Computed values

crystal	symmetry	system	theory	remark	result
HfO2(-111) (monoclinic, hydroxylated, 2.3 terminal OH nm⁻² + 2.3 bridging OH nm⁻²)	-	surface Hf atom (bonded to 6 O, and to C of the adsorbate; 1.6 Å below the adsorbate-free surface's top heavy atom) beside intact adsorbed RuCp2, adsorption density 0.76 nm⁻²	PBEsol ΔSCF on r2SCAN+rVV10 geometries	its lab check passed, but had no case like this; less sure, as electrons probably drifted into a level that the hole pulls down; less sure for a transition metal in a compound	core-level Hf 4f7/2 binding-energy shift (relative to the substrate's own line) 0.20 eV
Si at the bcc Mo Σ19 (116)[1-10] symmetric tilt boundary	-	best interstitial site found, one segregated atom per 0.61 nm² of boundary plane	r²SCAN	this method missed its lab check	segregation energy from a substitutional site in bulk Mo (negative if bound) -0.91 eV
InGaZnO4 with an amorphous structure	-	O atom (bonded to 1 In, 1 Ga and 1 Zn; 2.74 Å from the defect) at an O vacancy holding one H (charge -1; as H on metal; the missing O was bonded to 1 In, 1 Ga and 1 Zn; nearest metals In at 1.9 Å, Ga at 2.1 Å, Zn at 2.1 Å, Ga at 2.8 Å and Ga at 3.2 Å)	r²SCAN	not checked against measurements; a learned potential made the glass; it may ionize in a larger cell; metals trap two of the electrons, and in HSE06 such forms are almost never as stable as charge +1; without the cell's charged background, about 0.2 eV higher per unit of positive charge; with the core hole its sign may differ	initial-state O 1s binding-energy shift (relative to its element's mean in the defect-free film) -0.41 eV; initial-state O 1s binding-energy shift (relative to the same atom without the defect) -0.05 eV
RhO(EtCp) adsorbed on Rh(111)	-	-	optB88-vdW//rev-vdW-DF2	the same calculation in rev-vdW-DF2 missed its lab check	formation energy (against Rh(s), CH4(g), H2O(g) and H2(g)) 6.28 eV
NbSe3	P2_1/m	geometry optimized at the r²SCAN level, axis convention b < a < c	PBEsol	without dispersion, so weakly bound layers or chains may lie too far apart	mean Fermi velocity 3.80 ×10⁵ m/s
β-Ga2O3	C2/m	F-C pair (FO–CO), net charge -1, at one O lattice position having 4 Ga atoms 1.87 to 2.07 Å away and another having 3 Ga atoms 1.84 to 1.94 Å away	r²SCAN	-	Bader charge of O (mean over 2 atoms 3.7 Å from the defect's centre) -1.29 e; Bader charge of O (mean over 2 atoms 3.8 Å from the defect's centre) -1.30 e; Bader charge of O (mean over 2 atoms 3.9 Å from the defect's centre) -1.31 e; Bader charge of O (one atom 4.3 Å from the defect's centre) -1.31 e
In-Ga-Zn oxide (amorphous, 2:2:1 metal atomic ratio)	-	Zn atom (bonded to 5 O at 1.97 to 2.34 Å), pristine, quenched model 1	r²SCAN	such values missed their lab check; a learned potential made the glass; the sign means little, as η is near 1	quadrupole coupling C_Q of ⁶⁷Zn 18.4 MHz; field-gradient asymmetry η 0.97
Ti2CN	I4_1/amd	Mo-for-Ti substitution (MoTi), alloy with ordered site occupancies	r²SCAN	-	Bader charge of Mo 1.54 e; magnetic moment of Mo 0.0 μB; relaxation volume 0.8 Å³; shortest Mo-C distance 2.07 Å; shortest Mo-N distance 2.17 Å
the reaction CH3N(C)CH2CCH2* + O* → CH3N(C)CH2CCH* + OH* on Ni(111)	-	-	harmonic transition-state theory on RPBE//rev-vdW-DF2	-	log10 of the forward rate constant in s⁻¹ (200 °C, per site at unit coverages) 4.3; log10 of the forward rate constant in s⁻¹ (300 °C, per site at unit coverages) 5.9; log10 of the forward rate constant in s⁻¹ (400 °C, per site at unit coverages) 7.0; log10 of the backward rate constant in s⁻¹ (300 °C, per site at unit coverages) 1.3
Ge (Fd-3m) with B on 1.85% of the Ge sites (8.1×10²⁰ cm⁻³)	-	periodic array of neutral dopants, at the undoped r2SCAN lattice, no spin-orbit coupling, conduction band edge taken at L	TASK on r2SCAN geometries	the same calculation in HSE06 missed its lab check	rise of the absorption edge (undoped host with as many holes in jellium) 0.745 eV; optical effective mass (undoped host with as many holes in jellium) 0.275 m_e; unscreened plasma energy (undoped host with as many holes in jellium) 2.02 eV
L12 Al3Sc(111) / 4 atomic planes of W2N (fcc metal with ordered N in half of its octahedral holes)(001) / L12 Al3Sc(111) junction	-	listed from the bottom up, matched at 3:5:3 surface cells, strained by up to 3.1%, close-packed rows parallel, the two leads twinned	r2SCAN + Landauer transport	this method missed its lab check on sharp joins of pure metals; an idealized interface	specific resistance 4.55 fΩ m²; mean electron reflection probability 71.1 %; Landauer conductance per area 0.1563 ×10¹⁵ S/m²
In-Ga-Zn oxide (amorphous, 1:2:1 metal atomic ratio)	-	Ga atom (bonded to 5 O at 1.90 to 2.01 Å), pristine, quenched model 1	HSE06 on r2SCAN geometries	such values missed their lab check; a learned potential made the glass	quadrupole coupling C_Q of ⁷¹Ga 14.6 MHz
polar dissociation of an isolated Ca(O2CH)2 molecule to Ca(O2CH)⁺ and O2CH⁻ by electron impact	-	-	r2SCAN-D4//ωB97X-D3(BJ)	not checked against measurements	thermochemical threshold energy at 0 K 7.70 eV
an adlayer of atomic Ti on Si/Ti-terminated C54-TiSi2(131) (axes a < b < c)	-	1.11 nm² cell	optB88-vdW//rev-vdW-DF2	not checked against measurements; lies above a mixture of thinner and denser layers in rev-vdW-DF2	mean formation energy per adsorbate (9.0 per nm², against Ti(s)) 0.24 eV
CF2⁻ + CF channel of dissociative attachment to C2F3 in the gas phase	-	parent molecule: trifluorovinyl radical	CCSD(T)//ωB97X-D3(BJ)	not checked against measurements	thermochemical threshold energy at 0 K 2.55 eV
In-Ga-Zn oxide (amorphous, 4:1:1 metal atomic ratio)	-	In atom (bonded to 5 O; 3.67 Å from the defect) at an O vacancy holding two H (charge +2; as one H on metal and a hydroxyl; the missing O was bonded to 4 In; nearest metals In at 2.1 Å, In at 2.2 Å, In at 2.3 Å, In at 2.7 Å and In at 3.6 Å)	r²SCAN	such values missed their lab check, which had only other elements; a learned potential made the glass; includes a lasting rearrangement of the glass	quadrupole coupling C_Q of ¹¹⁵In -188 MHz; field-gradient asymmetry η 0.62
diamond-cubic Ge	Fd-3m	vacancy of Ge, net spin 2 μB at charge -2 and 1 μB at charge -3	DD-r2SCAN	the spin is unsure; such values missed their lab check	emission width at 0 K (hole capture at charge -3) 0.04 eV
activated complex for oxygen diffusion into the (111) face of NiSi terminated by nickel and silicon	-	axes b < a < c, the most weakly bound atom of an adsorbed layer of 5.2 O atoms/nm² (4 per cell), with the others left on the surface, between its most stable site on the surface and that up to 2.15 Å deep	rev-vdW-DF2	the layer reconstructs the surface, and other reconstructions may be lower; the saddle leads to a state with a displaced host atom	height of O above the clean surface's top atoms -0.02 Å; distance from O to the nearest Si 1.77 Å; distance from O to the nearest Ni 2.04 Å; distance from O to the nearest other O of the layer 2.37 Å; Bader charge of O -1.51 e
In-Ga-Zn oxide (amorphous, 1:1:4 metal atomic ratio)	-	O atom (neighbours Zn at 1.93 Å (which has 4 O), Zn at 1.94 Å (4 O), Zn at 1.94 Å (4 O), In at 2.16 Å (6 O)), undefected host, quenched structure no. 2, broadening width 1 eV, energies corrected to reproduce the experimental peak in ZnO	r2SCAN with half a core hole	not checked against measurements; a learned potential made the glass	peak cross-section of the O K-edge absorption (1st of 4 peaks) 0.83 Mb; peak cross-section of the O K-edge absorption (2nd of 4 peaks) 0.92 Mb; peak cross-section of the O K-edge absorption (3rd of 4 peaks) 1.00 Mb; peak cross-section of the O K-edge absorption (4th of 4 peaks) 0.75 Mb
alpha-Al2O3	-	N-N pair (NO–NO), charge +1, spin 1/2, about C1 symmetry, nucleus: Al with 4 O at 1.76 to 2.22 Å and 2 N at 1.86 to 2.05 Å, 2.05 Å from the atom with the most spin	HSE06	the sign means little, as η is near 1	quadrupole coupling eQVzz/h of ²⁷Al 8.36 MHz; field-gradient asymmetry η 0.96
amorphous TiO2 with 4.1×10¹⁴ OH/cm²	-	MoO2Cl2 adsorbed on a full inhibitor layer of bis(dimethylamino)dimethylsilane (bound by SiMe2(NMe2)2 + H* → SiC4H12N* + C2H7N; 2.0 per nm²), less one molecule per cell,, 1.46 nm² surface unit cell	transition-state theory on rev-vdW-DF2//r2SCAN+rVV10	not checked against measurements; one patch of a glass that a learned potential made; with estimated vibrations	Arrhenius activation energy of molecular desorption (400 °C) 0.82 eV; log10 of the rate constant of molecular desorption in s⁻¹ (250 °C) 9.5; log10 of the rate constant of molecular desorption in s⁻¹ (400 °C) 11.2; log10 of the rate constant of molecular desorption in s⁻¹ (550 °C) 12.3
Ce-doped polar orthorhombic ZrO2 (Pca2₁) with Ce on 6.25% of cation sites	-	(111)-oriented film, ε = +1% (biaxial), one Zr30Ce2O64 special quasirandom structure, monodomain, x1 along the long cell axis, x3 along P referenced to fluorite	LDA	not checked against measurements	piezoelectric constant d33,f of a clamped film (along its normal) -1.59 pm/V
one H2O molecule on free-standing monolayer 1H-WS2 with two S vacancies, one in each face and as close as they can be	-	-	r2SCAN+rVV10	r2SCAN+rVV10 missed its lab check on the few such cases measured; the molecule can also react with the sheet	adsorption energy (in its physisorption well, negative if bound) -0.229 eV
Sn on Mo's site in free-standing monolayer 2H-MoS2	-	-	rev-vdW-DF2	a lower bound, as the guest's own compounds aren't counted; not checked against measurements	formation energy when neutral (Mo-rich, with Sn from α-Sn) 5.36 eV; formation energy when neutral (S-rich, with Sn from α-Sn) 2.69 eV